We ran HSE06 on interstitial carbon near the interfaces of SiO<sub>2</sub> on the polar basal faces of 4H-SiC (0.7 Å into the 4H-SiC from interface 2, the C face, (000-1), of 4H-SiC against SiO2, bonded to 1 C + 3 Si at charge +2, bonded to 1 C + 1 H + 2 Si at charge -2) (remark: one site in one model; shallow levels aren't counted; the defect moves or rebonds away from this site; its depth differs with its charge) and found that its stable charge state at the VBM of 4H-SiC is 2 e and its equilibrium defect charge with E<sub>F</sub> aligned to the bottom of the conduction band of 4H-SiC is -1 e.